Simulation summary

Within RPBE, CdGeN₂ (P3m1, trigonal) (with the lattice vectors of ZnGeN₂) is found to have a density of electronic states g(E) within roughly 0.2 eV on either side of the Fermi level of 0.088 states/eV per atom.

Within PET-OMat-S (machine-learned potential), Ni₃Ir₃Mn₂ (P4mm, tetragonal) is found to have a lowest ω_opt(Γ) (< 0 if imaginary) of 110.9 cm^-1.

Within rev-vdW-DF2, PbGe7 (Amm2) is found to have a lowest ω_opt(Γ) (< 0 if imaginary) of 24.56 cm^-1.

Within r2SCAN, thortveitite (Sc₂Si₂O₇) (remark: without LO-TO splitting) is found to have a highest Γ-point phonon frequency of 1160 cm^-1.

Within r2SCAN, B2 FeCo (Pm3̄m, cubic) is found to have a density of electronic states g(E) within roughly 0.2 eV on either side of the Fermi level of 0.333 states/eV per atom, a mean Fermi speed of 6.804 10⁵ m/s, a DOS spin polarization near EF of -20.64 % and a maximum spin magnetic moment on a single atom of 3.049 Bohr magnetons. Experiment gives FeCo (Pm-3m) an ordered moment of 3.05 μB (ordered CsCl type, for Fe, approximate).

Within PBEsol, Ru₂TiTa (P4/mmm, tetragonal) (remark: doubtful) is found to have a density of electronic states g(E) within roughly 0.2 eV on either side of the Fermi level of 0.854 states/eV per atom.

Cr₇SbO₁₂ (Cm, monoclinic) was studied in PBE+U, where its cell volume per atom equals 10.7 Å3/atom.

GaSb3Se2Te4 (Cm) was studied in HSE06, where its calculated energy gap equals 0.00 eV.